Computed values

At the BEEF-vdW level, Bi substituting for S in PtRh2S4 (space group I41/amd) (1 in 16) shows a DOS near EF (about ±0.4 eV) of 0.517 states/eV per atom. At the DFT-r2SCAN level, Rh7In (space group Fm-3m, No. 225) shows a DOS near EF (about ±0.4 eV) of 1.026 states/eV per atom. According to optB88-vdW, hafnium at the zirconium position (next to 3 Mg, 3 Sc and 6 Zr) in Mg3ScZr2 (space group C2/m, No. 12) (1 of 12 replaced) has a DOS near EF (about ±0.4 eV) of 0.926 states/eV per atom. According to DFT-r2SCAN, a neutral B interstitial in Mg2IrCu3 (space group R-3m) (24-atom cell) has a DOS near EF (about ±0.4 eV) of 0.327 states/eV per atom. At the DFT-r2SCAN level, gold at the copper position in Ca4Cu (space group Pm-3m, No. 221) (1 of 8 replaced) (remark: doubtful) shows a DOS near EF (about ±0.4 eV) of 0.979 states/eV per atom. According to DFT-PBEsol, Zr2Nb3Fe (space group R-3m, No. 166) has a DOS near EF (about ±0.4 eV) of 0.935 states/eV per atom. At the SOGGA level, IrPt7Ni2 (space group Cm) (remark: doubtful: the average over energy may be far from the value at the Fermi level itself, and can even change the other way) shows a DOS near EF (about ±0.4 eV) of 1.488 states/eV per atom. According to DFT-HSE06, a neutral Ni vacancy in Co6PtNi2Al3 (space group C2/m) (24-atom cell) (remark: doubtful: the cells may be in different spin or electronic states, so their differences needn't come from the stated change) has a DOS near EF (about ±0.4 eV) of 0.281 states/eV per atom, a spin polarization near the Fermi level of -10.94 %, a net μ_spin per cell of 22.1 μB and a maximum site-projected spin moment of 1.795 μB.